DFT results

the study of doping limits (r²SCAN+rVV10, against HSE06's band edges) run on ottemannite tin sesquisulfide in Pnma finished: depth of the n-type pinning level below the bottom of the conduction band = -0.08 eV, p-type doping limit above the VBM = -0.04 eV, lower of the n-type and p-type doping limits = -0.08 eV
the study of doping limits (r²SCAN, against HSE06's band edges) run on ordered Mg₀.₅Zn₀.₅SiP₂ in I4̄ finished: depth of the n-type pinning level below the bottom of the conduction band = -0.15 eV, p-type doping limit above the VBM = 0.51 eV, max(n-type doping limit below CBM, p-type doping limit above VBM) = 0.51 eV
the study of doping limits (r²SCAN, against HSE06's band edges) run on Sr4TiN4 in P-1 finished: depth of the n-type pinning level below the bottom of the conduction band = -0.33 eV, p-type doping limit above the VBM = 0.33 eV, lower of the n-type and p-type doping limits = -0.33 eV
the study of doping limits (r²SCAN+rVV10, against HSE06's band edges) run on ordered Mg₀.₂₅Cd₀.₅Zn₀.₂₅Te in I4̄ finished: depth of the n-type pinning level below the bottom of the conduction band = 0.11 eV, p-type doping limit above the VBM = -0.04 eV
the study of doping limits (r²SCAN+rVV10, against HSE06's band edges) run on ordered ZnSn₀.₅Si₀.₅N₂ in Pmn2₁ finished: depth of the n-type pinning level below the bottom of the conduction band = 0.175 eV, p-type doping limit above the VBM = 0.81 eV
the study of doping limits (r²SCAN, against HSE06's band edges) run on Ag2O3 in Fdd2 finished: depth of the n-type pinning level below the bottom of the conduction band = -1.314 eV, p-type doping limit above the VBM = 0.69 eV
the study of doping limits (r²SCAN, against HSE06's band edges) run on HgAs₂O₆ in P3̄1m finished: depth of the n-type pinning level below the bottom of the conduction band = -0.65 eV, p-type doping limit above the VBM = 1.10 eV
the study of doping limits (r²SCAN, against HSE06's band edges) run on RaTiO₃ in R3m finished: depth of the n-type pinning level below the bottom of the conduction band = -0.05 eV, p-type doping limit above the VBM = 1.22 eV
the study of doping limits (r²SCAN, against HSE06's band edges) run on antifluorite lithium oxide finished: depth of the n-type pinning level below the bottom of the conduction band = 1.62 eV
the study of doping limits (r²SCAN+rVV10, against HSE06's band edges) run on CuIn3P2S2 in P-4m2 finished: depth of the n-type pinning level below the bottom of the conduction band = -0.09 eV, p-type doping limit above the VBM = 0.41 eV
the study of doping limits (r²SCAN, against HSE06's band edges) run on SrThV2O8 in I-4m2 finished: depth of the n-type pinning level below the bottom of the conduction band = 0.39 eV, p-type doping limit above the VBM = 2.51 eV
the study of doping limits (r²SCAN, against HSE06's band edges) run on ordered Mg₀.₅Hg₀.₅SiAs₂ in I4̄ finished: depth of the n-type pinning level below the bottom of the conduction band = 0.10 eV, p-type doping limit above the VBM = 0.06 eV, lower of the n-type and p-type doping limits = 0.06 eV
the study of doping limits (r²SCAN+rVV10, against HSE06's band edges) run on Au₂WO₄ in P1̄ finished: depth of the n-type pinning level below the bottom of the conduction band = 1.69 eV, p-type doping limit above the VBM = -1.49 eV, lower of the n-type and p-type doping limits = -1.49 eV
the study of doping limits (r²SCAN+rVV10, against HSE06's band edges) run on Mg₂ZnSeS₂ in Cmc2₁ finished: depth of the n-type pinning level below the bottom of the conduction band = 0.19 eV, p-type doping limit above the VBM = 0.15 eV, lower of the n-type and p-type doping limits = 0.15 eV
the study of doping limits (r²SCAN+rVV10, against HSE06's band edges) run on ordered ZnTe₀.₈Se₀.₂ in P3m1 finished: depth of the n-type pinning level below the bottom of the conduction band = -0.14 eV
the study of doping limits (r²SCAN+rVV10, against HSE06's band edges) run on AgIn₃Sb₂Te₂ in P4̄m2 finished: depth of the n-type pinning level below the bottom of the conduction band = -0.27 eV, p-type doping limit above the VBM = 0.18 eV
the study of doping limits (r²SCAN+rVV10, against HSE06's band edges) run on CuHg₂InTe₄ in Pmn2₁ finished: depth of the n-type pinning level below the bottom of the conduction band = 0.028 eV, p-type doping limit above the VBM = -0.06 eV
the study of doping limits (r²SCAN, against HSE06's band edges) run on NaAgO in I4/mmm finished: depth of the n-type pinning level below the bottom of the conduction band = -0.18 eV, p-type doping limit above the VBM = 0.30 eV
the study of doping limits (r²SCAN, against HSE06's band edges) run on AgCuIn₂S₄ in I4̄ finished: depth of the n-type pinning level below the bottom of the conduction band = -0.13 eV, p-type doping limit above the VBM = 0.08 eV
the study of doping limits (r²SCAN, against HSE06's band edges) run on LiGe₃SbTe₅ in R3m finished: depth of the n-type pinning level below the bottom of the conduction band = 1.03 eV, p-type doping limit above the VBM = 0.26 eV
the study of doping limits (r²SCAN, against HSE06's band edges) run on HgGa2O4 in Fd-3m finished: depth of the n-type pinning level below the bottom of the conduction band = -0.45 eV, p-type doping limit above the VBM = 2.40 eV
the study of doping limits (r²SCAN, against HSE06's band edges) run on BiScSe₃ in P2₁/m finished: depth of the n-type pinning level below the bottom of the conduction band = 0.26 eV, p-type doping limit above the VBM = 0.12 eV
the study of doping limits (r²SCAN, against HSE06's band edges) run on CaBe₂N₂ in I4/mcm finished: depth of the n-type pinning level below the bottom of the conduction band = -0.36 eV
the study of doping limits (r²SCAN, against HSE06's band edges) run on SrGaH₅ in Pnma finished: depth of the n-type pinning level below the bottom of the conduction band = 0.80 eV, p-type doping limit above the VBM = 2.39 eV